At the r2SCAN level, Zn2CdMgSe2S2 (Cm) (remark: doubtful: it includes the strain energy of another functional's geometry) shows an energy of mixing from MgCdZn2S4 and MgCdZn2Se4 in the R3m structure of 5.756 meV/atom.